First-principles data

formula & space group & method & remark & result \\
\hline
KVF$_{4}$ & Pna2$_{1}$, #33 & r2SCAN+U & - & mean Bader basin volume (K) 19.1 Å³; mean Bader basin volume (V) 7.8 Å³; mean Bader basin volume (F) 15.1 Å³ \\
Cs$_{2}$Mn(AsO$_{4}$)(CO$_{3}$) & P2$_{1}$/m, #11 & DFT-HSE06 & - & theoretical band gap 3.5 eV \\
Zr$_{3}$Ru$_{5}$Si$_{2}$ & P4/mbm, #127 & DFT-r2SCAN & - & mean interband ε2 from 800 to 2500 nm 20 \\
La$_{4}$InN & Cmcm, #63 & DFT-r2SCAN & - & mean Bader charge (La) 0.91 e; mean Bader charge (In) -1.81 e; mean Bader charge (N) -1.84 e \\
NaAlSbH & R$\bar{3}$m, #166 & DFT-r2SCAN & - & electron density of states mass 1.3 m_e; effective density of conduction states at 300 K 3.5e+19 per cm³; distance to the next conduction band 0.10 eV; hole mass 0.52 m_e; hole density of states mass 1.9 m_e; effective density of valence states at 300 K 6.7e+19 per cm³ \\
Li$_{12}$Mo$_{5}$O$_{17}$ & P$\bar{1}$, #2 & r2SCAN+U & - & elastic constant (C44) 63.0 GPa; elastic constant (C55) 80.2 GPa; elastic constant (C66) 88.3 GPa; elastic constant (C14) -0.6 GPa; elastic constant (C15) -11.9 GPa; elastic constant (C16) 9.2 GPa \\
YSc2GaO & P4/mmm & DFT-r2SCAN & metallic, and in good metals electrons carry most of the heat & bulk over shear modulus 1.73; longitudinal sound speed 6.09 km/s; transverse sound speed 3.48 km/s; mean sound speed 3.87 km/s; Debye temperature 441 K; minimum lattice thermal conductivity 1.1 W/(m K) \\
SrPtGe$_{2}$ & Cmcm, #63 & DFT-r2SCAN & - & reflectance (450 nm) 43 %; reflectance (550 nm) 42 %; reflectance (633 nm) 46 %; reflectance (650 nm) 47 % \\